Simulation summary

At the DFT-r2SCAN level, an O atom (bonded to 3 In and 1 Zn; 3.35 Å from the defect) at interstitial H (charge -1; as a hydroxyl; nearest metals Ga at 2.4 Å, In at 2.6 Å, Ga at 2.7 Å, Zn at 2.8 Å and In at 3.3 Å) in amorphous InGaZnO4 (remark: such values missed their lab check; a learned potential made the glass; it may ionize in a larger cell; metals trap two of the electrons, and in HSE06 such forms are almost never as stable as charge +1) shows a ¹⁷O quadrupolar coupling constant C_Q of 3.77 MHz and an electric field gradient asymmetry parameter of 0.71.